Simulation summary

* initially bare NiSi(010), in the setting Pnma, whose b is the shortest axis, after adsorbing 14.2 Br per nm², 1.13 nm² cell: r²SCAN+rVV10 (remark: a rebuilt layer, which a real surface needn't reach; from a provisional projection; the starting surface has a lower form) pre-modification mean ICOHP of intact back-bonds to Ni and Si at surface Si sites that receive 1 added Br -2.22 eV, average ICOHP of intact back bonds to Ni and Si after modification, for surface Si bonded to 1 added Br -2.33 eV